[vdW-DF2] Li₄PH in I4₁/a, tetragonal: harmonic mean of the directional hole effective masses = 1.319 m_0, GH = 19.19 GPa, Hill-averaged Young's modulus = 47.22 GPa, single-crystal elastic constant C11 = 44.95 GPa, single-crystal elastic constant C12 = 20.97 GPa, single-crystal elastic constant C13 = 15.04 GPa
[DFT (PBE)] CoAgAl₂(110) surface in P4/mmm, tetragonal, d_slab = 8.2 Å: DOS near EF (about ±0.2 eV) = 0.507 states/eV per atom, largest local magnetic moment (spin contribution) = 0.126 μ_B
[DFT (PBE)] face-centered cubic palladium(110) surface, d_slab = 6.8 Å: DOS near EF (about ±0.2 eV) = 2.226 states/eV per atom
[DFT-LDA] Si₃Ge₂Sn in P3m1, trigonal (remark: doubtful: it includes the strain energy of another functional's geometry): heat of formation = 0.1 eV per atom
[DFT (PBE)] Sr₂PdZnSi₆ in Cm, monoclinic (remark: doubtful): DOS near EF (about ±0.2 eV) = 0.243 states/eV per atom
[PBE+D3(BJ)] TiSSe in P3m1, trigonal, two-dimensional crystal, 2-layer: average nearest-neighbor distance ⟨dNN⟩ = 2.452 Å, vertical distance between the top and bottom atoms = 8.769 Å, mean layer spacing = 5.779 Å
[PBE0@PBE] In2SeS in R3m, sheet, 1 layer (remark: doubtful): E_vac − E_VBM = 7.2 eV
[SevenNet-l3i5 (machine-learned potential)] In2GaAlO6 in P-6m2, neutral Ga-on-In antisite, 30-atom cell, from the pure elements: energy of formation = -0.3 eV